[r²SCAN linear response, Monte Carlo] orthorhombic Sc2CrC3 (Pbam), transition: Curie: Curie temperature by linear response = 161 K